DFT results

PBEsol predicts that chalcopyrite LiInTe2 (I-42d) has a density of 4.831 g cm⁻³, an average nearest-neighbor distance of 2.744 Å, a cell length a of 6.416 Å, a c of 12.59 Å and an avg. NN distance at the In site (4 neighbors) of 2.795 Å. As measured, it has a density of 4.87 g/cm³ (tetragonal) and a = 6.419, c = 12.486 Å (tetragonal).